* YZn2Al (Fm-3m, no. 225): DFT-PBEsol phonon-limited resistivity along the most conductive direction at 300 K 23.18 micro-ohm cm, resistivity anisotropy ρ_max/ρ_min 1.00, phonon contribution to the electrical resistivity at 77 K (Ziman formula) 4.68 micro-ohm cm, temperature coefficient of the phonon-limited resistivity at 300 K 0.35 % per K, τ_Drude(300 K) 10.7 fs, PBEsol plasma energy 4.45 eV